formula & system & method & remark & ¹⁷O QCC (C_Q) [MHz] \\
\hline
InGaZnO$_{4}$ with an amorphous structure & O atom (bonded to 1 In and 1 Ga; 3.37 Å from the defect) at interstitial H (charge -1; as H on metal; nearest metals Zn at 1.7 Å, Zn at 1.7 Å, Ga at 2.8 Å, Zn at 3.4 Å and Ga at 3.5 Å) & LAK on r2SCAN geometries & such values missed their lab check; a learned potential made the glass; usually not the lowest form at this charge; includes a lasting rearrangement of the glass & -5.25 \\